Task: estimate the r2SCAN+rVV10 result for a rutile cell of 16 TiO₂ formula units in which 1 La and 1 Sb occupy Ti sites (relaxed to zero stress, lowest-energy configuration sampled, SG P1) (remark: not checked against measurements; the rutile cell is partly reconstructed; the rutile cell can't hold a distortion that may lower it).
Answer: proportion of the valence band edge derived from oxygen states 0.98, fraction of Ti character at the bottom of the conduction band 0.88 and fraction of O character at the bottom of the conduction band 0.09